Task: estimate the r2SCAN result for an O atom (bonded to 3 In; 2.86 Å from the defect) at interstitial H (charge +1; as a hydroxyl; nearest metals Zn at 2.4 Å, Zn at 2.5 Å, In at 2.7 Å, Ga at 3.5 Å and In at 3.6 Å) in InGaZnO4 in a low-density amorphous state at 5.24 g/cm³ (remark: not checked against measurements; a learned potential made the glass; without the cell's charged background, about 0.2 eV higher per unit of positive charge; with the core hole its sign may differ).
Answer: initial-state O 1s binding-energy shift (relative to its element's mean in the defect-free film) -0.07 eV and initial-state O 1s binding-energy shift (relative to the same atom without the defect) -0.01 eV